First-principles data

## U2IrGa3 intermetallic in No. 51
PBE results
V/N: 18.4 Å3/atom

## YCoP in I41md, no spin
r2SCAN results
heat of formation: -1.08 eV atom⁻¹

## Mn3Mo3O8 in R3m
r2SCAN results
heat of formation: -1.97 eV atom⁻¹

## cobalt hydride (Co5H) in No. 164
r2SCAN results
heat of formation: 0.05 eV atom⁻¹

## thallium indium ditelluride (TlInTe2) in No. 119
PBE results
magnetic moment per atom: 0.00 μB/atom

## Gd2Pt2Cu3Zn5 in R3m
r2SCAN+rVV10 results
heat of formation: -0.51 eV atom⁻¹

## calcium zirconium sulfide (CaZrS3) in No. 161
HSE06 results
computed bandgap: 2.41 eV

## potassium sodium gold sulfide (KNaAu2S4) in No. 12
HSE06 results
computed minimum direct band gap: 2.17 eV
crystal density: 4.74 g/cc
energy above the lowest-energy combination of other phases: 36 meV per atom

## barium niobium oxide (Ba2Nb5O9) in No. 123
r2SCAN results
modulus of rigidity: 115 GPa
elastic modulus: 289 GPa

## RaBaSiS4 in Pnma
r2SCAN+rVV10 results
V/N: 27.7 Å3/atom

## NaLi2BeAlS4 in No. 7
r2SCANh results
heat of formation: -1.30 eV atom⁻¹

## calcium hexafluorosilicate (CaSiF6) in No. 148
r2SCAN0 results
V/N: 13.4 Å3/atom